Calculated properties

crystal; symmetry; system; functional; result
L12 Ni3Pt; -; -; GGA-PBE; "density of electronic states g(E) within roughly 0.4 eV on either side of the Fermi level 1.502 states/eV per atom; spin polarization near E_F -57.51 %; maximum site-projected spin moment 0.729 μ_B; orientationally averaged unscreened plasma frequency 6.418 eV; orientationally averaged ρλ figure of merit 5.021 10⁻¹⁶ Ω m²; alloy formation energy referenced to the Fm-3m phases of nickel and platinum -72.78 meV per atom"
WTiTe4 (tungsten titanium telluride); P-6m2, No. 187; substitutional As on the Te site (AsTe) (next to 3 W), 1 in 16; rev-vdW-DF2; density of electronic states g(E) within roughly 0.4 eV on either side of the Fermi level 0.565 states/eV per atom